Calculated properties

BiSnF5 [Cm]
functional: r2SCAN+SOC
spin splitting of the valence band: 8 meV
CB spin splitting: 36 meV
k-linear conduction-band spin-splitting coefficient: 0.28 eV Å

YIn2GaBr6 [R3]
functional: r2SCAN+SOC
spin splitting of the valence band: 0.00 meV
α (VB spin splitting): 0.06 eV Å
CB spin splitting: 38 meV

Na2LiGaI4 [P2/m]
functional: r2SCAN+SOC
spin splitting of the valence band: 0.00 meV
α (VB spin splitting): 0.00 eV Å
CB spin splitting: 0.00 meV
k-linear conduction-band spin-splitting coefficient: 0.00 eV Å

K3(SeO4)F [I4/mcm]
functional: r2SCAN+SOC
spin splitting of the valence band: 0.00 meV
α (VB spin splitting): 0.00 eV Å
CB spin splitting: 0.00 meV
k-linear conduction-band spin-splitting coefficient: 0.00 eV Å

AcBeZrN3 [P21/m]
functional: r2SCAN+SOC
spin splitting of the valence band: 0.00 meV
α (VB spin splitting): 0.00 eV Å
CB spin splitting: 0.00 meV
k-linear conduction-band spin-splitting coefficient: 0.00 eV Å

NaVO2(IO3)2·H2O [P21]
functional: r2SCAN+SOC
spin splitting of the valence band: 4 meV
CB spin splitting: 0.00 meV

CuSnAsSe3 [P21/m]
functional: r2SCAN+SOC
spin splitting of the valence band: 0.00 meV
α (VB spin splitting): 0.00 eV Å
CB spin splitting: 0.00 meV
k-linear conduction-band spin-splitting coefficient: 0.00 eV Å

CoGa2IO8 [Cmmm]
functional: r2SCAN+SOC
spin splitting of the valence band: 0.00 meV
α (VB spin splitting): 0.00 eV Å
CB spin splitting: 0.00 meV
k-linear conduction-band spin-splitting coefficient: 0.00 eV Å

C6H10N8O12Sr [C2/c]
functional: r2SCAN+SOC
spin splitting of the valence band: 0.00 meV
α (VB spin splitting): 0.00 eV Å
CB spin splitting: 0.00 meV
k-linear conduction-band spin-splitting coefficient: 0.00 eV Å

CsZnScSe3 [Cmcm]
functional: r2SCAN+SOC
spin splitting of the valence band: 0.00 meV
α (VB spin splitting): 0.00 eV Å
CB spin splitting: 0.00 meV
k-linear conduction-band spin-splitting coefficient: 0.00 eV Å

Ta3SBr6Cl [P3m1]
functional: r2SCAN+SOC
spin splitting of the valence band: 11 meV
α (VB spin splitting): 0.08 eV Å
CB spin splitting: 20 meV
k-linear conduction-band spin-splitting coefficient: 0.13 eV Å

Ga2MoO6 [P42/mnm]
functional: r2SCAN+SOC
spin splitting of the valence band: 0.00 meV
α (VB spin splitting): 0.00 eV Å
CB spin splitting: 0.00 meV
k-linear conduction-band spin-splitting coefficient: 0.00 eV Å

Rb6MgCl8 [Fm-3m]
functional: r2SCAN+SOC
spin splitting of the valence band: 0.00 meV
α (VB spin splitting): 0.00 eV Å
CB spin splitting: 0.00 meV
k-linear conduction-band spin-splitting coefficient: 0.00 eV Å

α-formamidinium tin iodide [Amm2]
functional: r2SCAN+SOC
spin splitting of the valence band: 53 meV
α (VB spin splitting): 1.4 eV Å
conduction-band split-off energy: 0.43 eV
CB spin splitting: 110 meV
k-linear conduction-band spin-splitting coefficient: 2.3 eV Å

AgCdGaTe3 [Cm]
functional: r2SCAN+SOC
spin splitting of the valence band: 23 meV
α (VB spin splitting): 1.1 eV Å
CB spin splitting: 13 meV
k-linear conduction-band spin-splitting coefficient: 1.2 eV Å

RbPbSbBr6 [P312]
functional: r2SCAN+SOC
spin splitting of the valence band: 12 meV
α (VB spin splitting): 0.09 eV Å
CB spin splitting: 0.00 meV
k-linear conduction-band spin-splitting coefficient: 0.07 eV Å

GeSi2As3 [C2/m]
functional: r2SCAN+SOC
spin splitting of the valence band: 0.00 meV
α (VB spin splitting): 0.00 eV Å
CB spin splitting: 0.00 meV
k-linear conduction-band spin-splitting coefficient: 0.00 eV Å

LaAgSn2Se4 [P2/m]
functional: r2SCAN+SOC
spin splitting of the valence band: 0.00 meV
α (VB spin splitting): 0.00 eV Å
CB spin splitting: 0.00 meV
k-linear conduction-band spin-splitting coefficient: 0.00 eV Å

NaTlW2O8 [P2/c]
functional: r2SCAN+SOC
spin splitting of the valence band: 0.00 meV
α (VB spin splitting): 0.00 eV Å
CB spin splitting: 0.00 meV
k-linear conduction-band spin-splitting coefficient: 0.00 eV Å

C14H18N4Se2 [P-1]
functional: r2SCAN+SOC
spin splitting of the valence band: 0.00 meV
α (VB spin splitting): 0.00 eV Å
CB spin splitting: 0.00 meV
k-linear conduction-band spin-splitting coefficient: 0.00 eV Å

La(HSO4)3 [P63]
functional: r2SCAN+SOC
spin splitting of the valence band: 0.00 meV
CB spin splitting: 2 meV

SrNb6O16 [Amm2]
functional: r2SCAN+SOC
spin splitting of the valence band: 2 meV
CB spin splitting: 0.00 meV

Cs2Pb3Br8 [C2/m]
functional: r2SCAN+SOC
spin splitting of the valence band: 0.00 meV
α (VB spin splitting): 0.00 eV Å
CB spin splitting: 0.00 meV
k-linear conduction-band spin-splitting coefficient: 0.00 eV Å

C14H14O3P2S [P-1]
functional: r2SCAN+SOC
spin splitting of the valence band: 0.00 meV
α (VB spin splitting): 0.00 eV Å
CB spin splitting: 0.00 meV
k-linear conduction-band spin-splitting coefficient: 0.00 eV Å